Calculated properties

| formula | space group | system | method | remark | result | measured |
|---|---|---|---|---|---|---|
| monoclinic Au7NaO4 | C2/m, #12 | - | PBEsol | - | E_form -0.10 eV/atom | - |
| SbFeO3 | R3m | - | vdW-DF-C09 | not the ground state; doubtful: it includes the strain energy of another functional's geometry | E_form -1.30 eV/atom | - |
| Pb2HfTiO6 | P4/mmm | at 9 GPa | PBEsol | - | V/N 12.5 Å3/atom | - |
| Sc2LaAlO6 | R3 | - | SevenNet-0 (machine-learned potential) | - | B0 156 GPa | - |
| PbMgSSe | P4/mmm | - | r²SCAN | - | density 5.827 g/cc; mean nearest-neighbour distance 2.854 Å; lattice parameter along the a axis 4.135 Å; c-axis lattice parameter 5.708 Å; avg. NN distance at the Mg site (6 neighbors) 2.901 Å | - |
| cubic ordered Hf0.25Zr0.75C | Pm-3m, #221 | uniaxial strain ∥ [111]: +2% | SevenNet-0 (machine-learned potential) | - | V/N 13.1 Å3/atom | - |
| rhombohedral NiCa2B6O12 | R-3, #148 | - | PBE+U | - | E_form -2.83 eV/atom | - |
| trigonal WZrS3Se | P3m1, #156 | - | LDA | doubtful: it includes the strain energy of another functional's geometry | E_form -1.09 eV/atom | - |
| orthorhombic ordered PbGe0.5Si0.5O4 | Cmm2, #35 | - | LAK | doubtful: it includes the strain energy of another functional's geometry | E_form -1.56 eV/atom | - |
| PdPtSe2S2 | - | atomically thin sheet, under an in-plane biaxial strain of +1.6% | PBEsol | - | calculated Eg 0.94 eV | - |
| rock-salt TiN | Fm-3m | - | PBEsol | - | density of states within about 0.2 eV of the Fermi energy 0.419 states/eV per atom; mean Fermi velocity ⟨vF⟩ 7.124 10⁵ m/s; Voigt–Reuss–Hill shear modulus 197.1 GPa; polycrystalline Young's modulus (Hill) 484.8 GPa; single-crystal elastic constant C11 631.2 GPa; single-crystal elastic constant C12 132.9 GPa | shear modulus 192 GPa (cubic), Young's modulus 350 GPa, C11 625 GPa (cubic), C12 171 GPa (cubic) |
| trigonal VMoS3Se | P3m1, #156 | - | vdW-DF2 | - | density of states within about 0.2 eV of the Fermi energy 0.180 states/eV per atom; spin polarization ratio near the Fermi energy -49.16 %; maximum local spin moment 0.927 Bohr magnetons | - |
| Zn5HgTe6 | P3m1 | - | PET-OMat-S (machine-learned potential) | - | V/N 30.7 Å3/atom | - |
| tetragonal ordered Hf0.75Zr0.25O2 | I-42m, #121 | - | PBE | doubtful | harmonic mean of the directional hole effective masses 1.250 mₑ | - |
| beta-Si3N4 | - | uniaxial strain ∥ [0001]: +1.6% | GLLB-SC | - | effective mass of electrons 0.41 mₑ | Si3N4 (amorphous): electron mass 0.5 m_e (film, approximate value) |
| WMo | R-3m | - | PBEsol | - | density of states within about 0.2 eV of the Fermi energy 0.762 states/eV per atom; mean Fermi velocity ⟨vF⟩ 6.867 10⁵ m/s; E − E(Cmmm) 400.2 meV per atom | - |